At the HSE06 level, MgLa2HfO6 (space group R-3) shows a formation energy from the elements of -3.52 eV per atom. At the r2SCAN+rVV10 level, ordered Sn0.5Si0.5C3 (space group Amm2) (-2% uniaxial strain along [010]) (remark: doubtful: the cells may differ in a second way, such as a distortion that only some of them made, so their differences needn't come from the stated change) shows an average transverse strain of 0.298 %. At the OFR2 level, ordered Zn0.25Hg0.75S (space group R3m) (remark: doubtful: it includes the strain energy of another functional's geometry) shows a formation energy from the elements of -0.35 eV per atom. At the HSE06 level, R-niobium pentoxide (+1.2% uniaxial strain along [001]) shows an electron effective mass m* of 0.69 m_e. In experiments on unstrained Nb2O5 (phase not stated), the electron mass is 3 m_e (density-of-states).